Q: What does r²SCAN give for magnesium interstitial in amorphous La2O3 (total charge +2, EF halfway between the band edges, sample mean over cells with the metal at each cell's lowest-energy site) (remark: not checked against measurements; a learned potential made the glass; the glass settled further in some cells)?
A: The heat of solution relative to bulk Mg is -3.28 eV and the solution energy relative to an isolated Mg atom is -4.99 eV.

Q: What does DD-PBE0 on r2SCAN geometries give for nickel interstitial in amorphous Y2O3 (total charge +3, EF halfway between the band edges, sample mean over cells with the metal at each cell's lowest-energy site) (remark: not checked against measurements; a learned potential made the glass; the glass settled further in some cells)?
A: The solution energy relative to an isolated Ni atom is -1.25 eV.

Task: estimate the DD-PBE0 on r2SCAN geometries result for ruthenium interstitial in amorphous ZrSiO4 (total charge -1, EF halfway between the band edges, sample mean over cells with the metal at each cell's lowest-energy site) (remark: not checked against measurements; a learned potential made the glass).
Answer: solution energy relative to an isolated Ru atom -0.32 eV

Q: What does r2SCAN+rVV10 on rescaled r2SCAN geometries give for Cl at an interstitial site (Cl_i) in MoP (molybdenum phosphide) (No. 187) (most stable position, Cl coordination: 3 Mo + 6 P, Cl precursor: HCl, by-product: H2) (remark: not checked against measurements)?
A: The heat of solution without zero-point correction is 7.26 eV and the zero-point-corrected dissolution energy (zero-point term from r²SCAN) is 7.29 eV.

Q: What does RPBE on r2SCAN geometries give for an Al atom occupying a Si lattice site (Al_Si) in TiSi2 (titanium disilicide) (No. 63) (most favorable crystallographically distinct site) (remark: not checked against measurements)?
A: The defect formation energy of dissolved Al, chemical potentials fixed by bulk Al and bulk Si is -0.09 eV.

Q: What does r²SCAN give for an extra Ti atom in amorphous Si2N2O (charge +1, Fermi level at mid-gap, mean over cells' lowest sites) (remark: not checked against measurements; a learned potential made the glass; the guest binds to a flaw of the glass in some cells; the glass settled further in some cells)?
A: The heat of solution relative to bulk Ti is -0.76 eV and the solution energy relative to an isolated Ti atom is -5.40 eV.

Q: What does PBEsol on r2SCAN geometries give for silicon interstitial in amorphous Hf41Si11N48 (initially placed in the largest voids and relaxed, averaged over sites) (remark: not checked against measurements; a learned potential made the glass)?
A: The heat of solution relative to bulk Si is 0.66 eV.

Task: estimate the optB86b-vdW on r2SCAN geometries result for a Ni atom occupying a N lattice site (Ni_N) in Ti2CN (No. 141) (atomically ordered alloy) (remark: not checked against measurements).
Answer: solution energy of Ni relative to bulk Ni and N2 5.36 eV

Task: estimate the HSE06 on r2SCAN geometries result for an extra Tl atom in amorphous Al2O3 (charge +1, Fermi level at mid-gap, mean over cells' lowest sites) (remark: not checked against measurements; a learned potential made the glass; the glass settled further in some cells).
Answer: solution energy relative to an isolated Tl atom -1.04 eV

Q: What does r²SCAN give for a Sn atom occupying a Ta lattice site (Sn_Ta) in tantalum nitride (Ta5N6) (No. 193) (most favorable crystallographically distinct site) (remark: not checked against measurements; the ideal crystal is unstable in this method)?
A: The defect formation energy of dissolved Sn, chemical potentials fixed by bulk Sn and bulk Ta is 4.35 eV.

Q: What does RPBE on r2SCAN geometries give for a K atom occupying a Si lattice site (K_Si) in TiSi (titanium monosilicide) (No. 62) (Δμi ≤ 0 and vacancy E_f ≥ 0 as the only bounds on the rich limits, no limits from other compounds) (remark: not checked against measurements)?
A: The heat of solution of bulk potassium at the Ti-rich limit is 5.41 eV and the heat of solution of bulk potassium at the Si-rich limit is 6.89 eV.

Task: estimate the r²SCAN result for a Zr atom occupying a W lattice site (Zr_W) in WN (tungsten mononitride) (No. 221) (remark: not checked against measurements).
Answer: defect formation energy of dissolved Zr, chemical potentials fixed by bulk Zr and bulk W -0.87 eV

Q: What does optB86b-vdW on r2SCAN geometries give for Ag on Os's site in Os (P63/mmc) (remark: not checked against measurements)?
A: The heat of solution of Ag from bulk silver is 2.50 eV.

Q: What does PBEsol on r2SCAN geometries give for an extra Ag atom in amorphous SiO2 of ordinary density, built by bond switching (charge 0, mean over cells' lowest sites) (remark: not checked against measurements; the glass is a bond-switching model)?
A: The heat of solution relative to bulk Ag is 2.95 eV and the solution energy relative to an isolated Ag atom is -0.13 eV.

Q: What does r²SCAN give for a Ti atom occupying a Si lattice site (Ti_Si) in NiSi2 (nickel disilicide) (No. 225) (Δμi ≤ 0 and vacancy E_f ≥ 0 as the only bounds on the rich limits, no limits from other compounds) (remark: not checked against measurements)?
A: The heat of solution of bulk titanium at the Ni-rich limit is -0.83 eV and the heat of solution of bulk titanium at the Si-rich limit is -0.66 eV.

Task: estimate the RPBE on r2SCAN geometries result for Na on Si's site in Mo3Si (Pm-3n) (remark: not checked against measurements).
Answer: defect formation energy of dissolved Na, chemical potentials fixed by bulk Na and bulk Si 4.76 eV